Computed values

We ran r²SCAN+SOC on β-rubidium carbonate and found that its r2SCAN band gap with spin-orbit coupling is 3.90 eV. We ran r²SCAN+SOC on C<sub>5</sub>H<sub>4</sub>N<sub>2</sub>O<sub>5</sub>Sr (No. 14) and found that its r2SCAN band gap with spin-orbit coupling is 3.86 eV. When (C<sub>2</sub>H<sub>5</sub>N<sub>4</sub>)(NO<sub>3</sub>) (No. 9) is calculated with r²SCAN+SOC, the r2SCAN band gap with spin-orbit coupling is 4.01 eV. When Ga<sub>2</sub>TeS<sub>4</sub> (No. 87) is calculated with r²SCAN+SOC, the r2SCAN band gap with spin-orbit coupling is 2.05 eV. We ran r²SCAN+SOC on C<sub>12</sub>H<sub>16</sub>O<sub>7</sub> (No. 2) and found that its r2SCAN band gap with spin-orbit coupling is 3.78 eV. We ran r²SCAN+SOC on Sc6WO12 (R-3) and found that its r2SCAN band gap with spin-orbit coupling is 3.56 eV. When BaYTe2F (P4/mmm) is calculated with r²SCAN+SOC, the r2SCAN band gap with spin-orbit coupling is 1.13 eV. When MgZrMoO<sub>6</sub> (No. 102) is calculated with r²SCAN+SOC, the r2SCAN band gap with spin-orbit coupling is 2.11 eV. When NbAtCl<sub>3</sub> (No. 71) is calculated with r²SCAN+SOC, the r2SCAN band gap with spin-orbit coupling is 1.17 eV. When Li<sub>3</sub>Ce<sub>2</sub>AgS<sub>6</sub> (No. 12) is calculated with r²SCAN+SOC, the r2SCAN band gap with spin-orbit coupling is 0.24 eV. We ran r²SCAN+SOC on TiP<sub>2</sub>O<sub>7</sub> (titanium pyrophosphate) (No. 14) and found that its r2SCAN band gap with spin-orbit coupling is 3.13 eV. We ran r²SCAN+SOC on SeIBr (Cm) and found that its r2SCAN band gap with spin-orbit coupling is 0.95 eV. We ran r²SCAN+SOC on C12H9Cl4N2O2 (P-1) and found that its r2SCAN band gap with spin-orbit coupling is 0.90 eV. We ran r²SCAN+SOC on RbLuBeS<sub>3</sub> (No. 63) and found that its r2SCAN band gap with spin-orbit coupling is 3.01 eV. We ran r²SCAN+SOC on K<sub>2</sub>AgAcF<sub>8</sub> (No. 2) and found that its r2SCAN band gap with spin-orbit coupling is 1.48 eV. We ran r²SCAN+SOC on BiHgTeI (P3m1) and found that its r2SCAN band gap with spin-orbit coupling is 0.36 eV.